First-principles data

We ran DFT-PBEsol on BSiSbN₄ (R3) and found that its calculated smallest direct gap is 2.686 eV.
We ran hybrid DFT (HSE06) on NaGaO₂ (R-3m) (keeping the AgGaO₂ lattice) and found that its calculated smallest direct gap is 2.898 eV.